DFT-PBEsol gives a neutral molybdenum-site vacancy in a sheet of MoNbSe4 (36 atoms per supercell) an E_vac − E_F of 5.43 eV.

DFT-HSE06 gives NiPdF6 in R-3, no. 148 a maximum atom-resolved spin moment of 1.795 μ_B.

optB88-vdW predicts that the BaC2 (010) surface in C2/c, no. 15 (film 4.7 angstroms in thickness) (remark: doubtful: it includes the strain energy of another functional's geometry) has a surface energy σ of 0.75 J m-2.

DFT (LDA) gives Pt3PdSe8 in R-3, no. 148 (remark: doubtful: differences from other cells or methods may come from unequal k-meshes, smearings or other settings) an elastic stiffness constant C44 of 39.00 GPa.